PET-OMat-S (machine-learned potential) run on HfZrMo₂Si₂ (hafnium zirconium molybdenum silicide) [No. 26], -0.8% (001) biaxial strain finished: strain energy E_s = 2.311 meV/atom, ⟨σ_∥⟩ (tension positive) = -2.729 GPa
rev-vdW-DF2 run on GeSn₂C₂ [No. 44], pressurized to 0.5 GPa (remark: doubtful: the average over energy may be far from the value at the Fermi level itself, and can even change the other way) finished: density of states N(E) averaged over approximately E_F ± 0.2 eV = 0.303 states/eV per atom
DFT-PBEsol run on MgCoO₂ (magnesium cobalt oxide) [No. 166], pressurized to 4 GPa finished: relative change in volume ΔV/V_0 = -2.055 %
B3LYP run on SnSiC₂ [No. 186], uniaxial strain ∥ [0001]: -1% (remark: doubtful: it includes the strain energy of another functional's geometry) finished: strain energy E_s = 1.961 meV/atom
revPBE run on FeCoSeTe, freestanding sheet (remark: doubtful) finished: density of states N(E) averaged over approximately E_F ± 0.2 eV = 0.492 states/eV per atom
PET-OMat-S (machine-learned potential) run on Al2Cu [P-3m1], +4.5% biaxial strain in the (11-20) plane, other dimensions held finished: lowest zone-center optical phonon frequency (negative if imaginary) = -47.66 cm⁻¹
PET-OMat-S (machine-learned potential) run on MgCoF4 [Cmmm] finished: atomic volume = 12 A^3/atom
DFT-PBEsol run on Pt5TlSi [P4/mmm], +1.5% biaxial strain in the (001) plane finished: atomic volume = 16 A^3/atom
PET-OMat-S (machine-learned potential) run on CdZnS₂ (cadmium zinc sulfide) [No. 160] finished: atomic volume = 23 A^3/atom
DFT (LDA) run on NbVN₂ (niobium vanadium nitride) [No. 174] (remark: doubtful: it includes the strain energy of another functional's geometry) finished: formation energy per atom = -1.5 eV atom⁻¹
DFT-r2SCAN run on In₄P₃As [No. 38] finished: formation energy per atom = -0.4 eV atom⁻¹
DFT-PBEsol run on GaAl₂N₃ (gallium aluminum nitride) [No. 156] finished: polycrystalline shear modulus in the Voigt-Reuss-Hill approximation = 114.4 GPa, isotropic Young's modulus in the Voigt–Reuss–Hill (VRH) scheme = 287.6 GPa, stiffness matrix element C11 = 389.4 GPa, stiffness matrix element C12 = 120.0 GPa, stiffness matrix element C13 = 84.11 GPa